First-principles data

transition-state theory on rev-vdW-DF2//r2SCAN+rVV10 predicts that octylphosphonic acid adsorbed on amorphous HfO2 film surface with an areal OH density of 6.7/nm² (surface cell area 2.39 nm²) (remark: not checked against measurements; one patch of a glass that a learned potential made) has a Arrhenius activation energy of molecular desorption (250 °C) of 2.03 eV, a log10 of the rate constant of molecular desorption in s⁻¹ (150 °C) of -2.0, a log10 of the rate constant of molecular desorption in s⁻¹ (250 °C) of 2.7, a log10 of the rate constant of molecular desorption in s⁻¹ (350 °C) of 5.8 and a log10 of the rate constant of molecular desorption in s⁻¹ (450 °C) of 8.0.
transition-state theory on optB88-vdW//r2SCAN+rVV10 predicts that bis(ethylcyclopentadienyl)ruthenium adsorbed on a full inhibitor layer of bis(dimethylamino)dimethylsilane (bound by SiMe2(NMe2)2 + H* → SiC4H12N* + C2H7N; 2.0 per nm²) on a-MoO3 surface (4.1 OH nm⁻²) representing the native oxide of molybdenum (surface cell area 1.46 nm²) (remark: not checked against measurements; one patch of a glass that a learned potential made; with estimated vibrations) has a Arrhenius activation energy of molecular desorption (250 °C) of 0.89 eV, a log10 of the rate constant of molecular desorption in s⁻¹ (150 °C) of 7.6, a log10 of the rate constant of molecular desorption in s⁻¹ (250 °C) of 9.7 and a log10 of the rate constant of molecular desorption in s⁻¹ (350 °C) of 11.0.
transition-state theory on r2SCAN+rVV10 gives tricarbonyl(trimethylenemethane)ruthenium adsorbed on a full inhibitor layer of dichlorodimethylsilane (bound by SiMe2Cl2 → SiC2H6Cl* + Cl*; 1.7 per nm²), less one molecule per cell, on bare TiN(100) surface (surface cell area 1.78 nm²) (remark: not checked against measurements; its electronic state is in doubt; with estimated vibrations) a Arrhenius activation energy of molecular desorption (250 °C) of 1.16 eV, a log10 of the prefactor of molecular desorption in s⁻¹ (250 °C) of 19.3, a log10 of the rate constant of molecular desorption in s⁻¹ (150 °C) of 5.5, a log10 of the rate constant of molecular desorption in s⁻¹ (250 °C) of 8.2 and a log10 of the rate constant of molecular desorption in s⁻¹ (350 °C) of 10.0.
transition-state theory on rev-vdW-DF2//r2SCAN+rVV10 gives tetrakis(dimethylamido)hafnium adsorbed on bare TiC(100) surface (surface cell area 1.21 nm²) (remark: not checked against measurements) a Arrhenius activation energy of molecular desorption (250 °C) of 2.19 eV, a log10 of the rate constant of molecular desorption in s⁻¹ (150 °C) of -2.3, a log10 of the rate constant of molecular desorption in s⁻¹ (250 °C) of 2.7, a log10 of the rate constant of molecular desorption in s⁻¹ (350 °C) of 6.0 and a log10 of the rate constant of molecular desorption in s⁻¹ (450 °C) of 8.5.
transition-state theory on r2SCAN+rVV10 predicts that bis(cyclopentadienyl)nickel adsorbed on methylated a-SiO2 (SiOCH model) with 2.8 Si-CH3 and 1.4 OH per nm² (surface cell area 1.45 nm²) (remark: not checked against measurements; one patch of a glass that a learned potential made; the slab may have a lower form) has a Arrhenius activation energy of molecular desorption (250 °C) of 0.52 eV, a log10 of the prefactor of molecular desorption in s⁻¹ (250 °C) of 16.4, a log10 of the rate constant of molecular desorption in s⁻¹ (150 °C) of 10.2, a log10 of the rate constant of molecular desorption in s⁻¹ (250 °C) of 11.4, a log10 of the rate constant of molecular desorption in s⁻¹ (350 °C) of 12.2 and a log10 of the rate constant of molecular desorption in s⁻¹ (450 °C) of 12.7.
transition-state theory on optB88-vdW//r2SCAN+rVV10 predicts that dicarbonyl(cyclopentadienyl)cobalt adsorbed on clean molybdenum (110) surface (surface cell area 1.12 nm²) (remark: not checked against measurements; a structure isn't fully relaxed; the adsorbed molecule has a nearly broken bond) has a Arrhenius activation energy of molecular desorption (250 °C) of 4.21 eV, a log10 of the rate constant of molecular desorption in s⁻¹ (150 °C) of -30.2, a log10 of the rate constant of molecular desorption in s⁻¹ (250 °C) of -20.6, a log10 of the rate constant of molecular desorption in s⁻¹ (350 °C) of -14.1 and a log10 of the rate constant of molecular desorption in s⁻¹ (450 °C) of -9.5.
transition-state theory on rev-vdW-DF2//r2SCAN+rVV10 predicts that bis(tert-butylimido)bis(dimethylamido)molybdenum adsorbed on a full inhibitor layer of aniline (bound by aniline → C6H6N* + ½ H2; 2.7 per nm²) on bare W(110) (1.48 nm² cell) (remark: not checked against measurements; with estimated vibrations) has a Arrhenius activation energy of molecular desorption (250 °C) of 0.80 eV, a log10 of the rate constant of molecular desorption in s⁻¹ (150 °C) of 10.2 and a log10 of the rate constant of molecular desorption in s⁻¹ (250 °C) of 12.0.
transition-state theory on optB88-vdW//r2SCAN+rVV10 gives MoO2Cl2 adsorbed on a full inhibitor layer of trimethoxy(phenyl)silane (bound by SiPh(OMe)3 + H* → SiC8H11O2* + CH4O; 1.8 per nm²), less one molecule per cell, on amorphous Al2O3 film surface with an areal OH density of 7.2/nm² (surface cell area 1.11 nm²) (remark: not checked against measurements; one patch of a glass that a learned potential made; the slab has a lower form; with estimated vibrations) a Arrhenius activation energy of molecular desorption (400 °C) of 1.34 eV, a log10 of the rate constant of molecular desorption in s⁻¹ (250 °C) of 4.8, a log10 of the rate constant of molecular desorption in s⁻¹ (400 °C) of 7.7 and a log10 of the rate constant of molecular desorption in s⁻¹ (550 °C) of 9.6.
transition-state theory on optB88-vdW//r2SCAN+rVV10 gives (benzene)(1,3-cyclohexadiene)ruthenium adsorbed on hydroxylated m-ZrO2(-111), bridging OH coverage 4.5 nm⁻² (surface cell area 1.33 nm²) (remark: not checked against measurements) a Arrhenius activation energy of molecular desorption (250 °C) of 0.91 eV, a log10 of the rate constant of molecular desorption in s⁻¹ (150 °C) of 7.3, a log10 of the rate constant of molecular desorption in s⁻¹ (250 °C) of 9.4, a log10 of the rate constant of molecular desorption in s⁻¹ (350 °C) of 10.8 and a log10 of the rate constant of molecular desorption in s⁻¹ (450 °C) of 11.7.
transition-state theory on optB88-vdW//r2SCAN+rVV10 gives H2 adsorbed on a full inhibitor layer of CF3COOH (bound by CF3COOH → C2O2F3* + ½ H2; 6.3 per nm²) on bare Ru(0001) (1.57 nm² cell) (remark: r2SCAN+rVV10 missed its lab check on layers' densities and losses) a Arrhenius activation energy of molecular desorption (250 °C) of 0.31 eV, a log10 of the rate constant of molecular desorption in s⁻¹ (150 °C) of 11.6, a log10 of the rate constant of molecular desorption in s⁻¹ (250 °C) of 12.3, a log10 of the rate constant of molecular desorption in s⁻¹ (350 °C) of 12.8 and a log10 of the rate constant of molecular desorption in s⁻¹ (450 °C) of 13.1.
transition-state theory on r2SCAN+rVV10 gives H2 adsorbed on a-TiO2 at 4.1 OH nm⁻² with surface-bound O-Ru(C6H6)(chd·H)* from the Ru(C6H6)(chd) + O-H* step that moves H onto chd (surface cell area 1.46 nm²) (remark: not checked against measurements; one patch of a glass that a learned potential made) a Arrhenius activation energy of molecular desorption (250 °C) of 0.01 eV, a log10 of the prefactor of molecular desorption in s⁻¹ (250 °C) of 12.9, a log10 of the rate constant of molecular desorption in s⁻¹ (150 °C) of 12.9, a log10 of the rate constant of molecular desorption in s⁻¹ (250 °C) of 12.9, a log10 of the rate constant of molecular desorption in s⁻¹ (350 °C) of 12.9 and a log10 of the rate constant of molecular desorption in s⁻¹ (450 °C) of 12.9.
transition-state theory on optB88-vdW//r2SCAN+rVV10 gives MoCl5 adsorbed on a full inhibitor layer of ethanol (bound by EtOH + OH* → C2H5O* + H2O; 3.4 per nm²), less one molecule per cell, on amorphous WO3 with 4.1 OH/nm² (model of the native oxide on W) (surface cell area 1.46 nm²) (remark: not checked against measurements; one patch of a glass that a learned potential made; with estimated vibrations) a Arrhenius activation energy of molecular desorption (400 °C) of 1.05 eV, a log10 of the rate constant of molecular desorption in s⁻¹ (250 °C) of 7.6, a log10 of the rate constant of molecular desorption in s⁻¹ (400 °C) of 9.9 and a log10 of the rate constant of molecular desorption in s⁻¹ (550 °C) of 11.3.
transition-state theory on HSE06-D3(BJ)//r2SCAN+rVV10 predicts that tetrakis(ethylmethylamido)hafnium adsorbed on 4H-SiC(0001), with one OH on each top Si atom (1.80 nm² cell) (remark: not checked against measurements; on the hexagonally stacked one of this polytype's two terraces) has a Arrhenius activation energy of molecular desorption (250 °C) of 0.73 eV, a log10 of the rate constant of molecular desorption in s⁻¹ (150 °C) of 10.9 and a log10 of the rate constant of molecular desorption in s⁻¹ (250 °C) of 12.6.
transition-state theory on rev-vdW-DF2//r2SCAN+rVV10 gives tricarbonyl(trimethylenemethane)ruthenium adsorbed on a full inhibitor layer of butylphosphonic acid (bound by BuPO3H2 → PC4H10O3* + ½ H2; 4.8 per nm²), less one molecule per cell, on clean platinum (111) surface (surface cell area 1.67 nm²) (remark: not checked against measurements; the reference layer relaxed to a lower form; with estimated vibrations) a Arrhenius activation energy of molecular desorption (250 °C) of 0.52 eV, a log10 of the rate constant of molecular desorption in s⁻¹ (150 °C) of 11.4 and a log10 of the rate constant of molecular desorption in s⁻¹ (250 °C) of 12.6.
transition-state theory on rev-vdW-DF2//r2SCAN+rVV10 gives MoCl5 adsorbed on a full inhibitor layer of butanethiol (bound by BuSH + OH* → C4H9S* + H2O; 3.1 per nm²), less one molecule per cell, on amorphous Ta2O5 film surface with an areal OH density of 4.7/nm² (surface cell area 1.27 nm²) (remark: not checked against measurements; one patch of a glass that a learned potential made; the slab has a lower form; with estimated vibrations) a Arrhenius activation energy of molecular desorption (400 °C) of 1.24 eV, a log10 of the rate constant of molecular desorption in s⁻¹ (250 °C) of 5.4, a log10 of the rate constant of molecular desorption in s⁻¹ (400 °C) of 8.1 and a log10 of the rate constant of molecular desorption in s⁻¹ (550 °C) of 9.7.
transition-state theory on r2SCAN+rVV10 gives tetrakis(dimethylamido)hafnium adsorbed on a full inhibitor layer of butanethiol (bound by BuSH + OH* → C4H9S* + H2O; 3.8 per nm²), less one molecule per cell, on amorphous RuO2 film on Ru(0001) bearing 3.8 OH/nm² (model of the native oxide on Ru) (surface cell area 1.57 nm²) (remark: not checked against measurements; its electronic state is in doubt; one patch of a glass that a learned potential made; the reference layer relaxed to a lower form; with estimated vibrations) a Arrhenius activation energy of molecular desorption (250 °C) of 1.12 eV, a log10 of the prefactor of molecular desorption in s⁻¹ (250 °C) of 19.1, a log10 of the rate constant of molecular desorption in s⁻¹ (150 °C) of 5.8, a log10 of the rate constant of molecular desorption in s⁻¹ (250 °C) of 8.3 and a log10 of the rate constant of molecular desorption in s⁻¹ (350 °C) of 10.0.